* TiRuO$_{4}$ [Cmmm], point defect In$_{Ti}$, 1 in 4: SevenNet-0 (machine-learned potential) ΔE$_{sub}$ 4.9 eV
* ordered Sn$_{0.5}$Si$_{0.5}$O$_{2}$ [C222$_{1}$], neutral point defect V$_{Si}$, 24-atom cell: PBE calculated largest E$_{g}$ near the Fermi energy 1.096 eV, calculated energy separation between the highest filled and lowest empty states 1.096 eV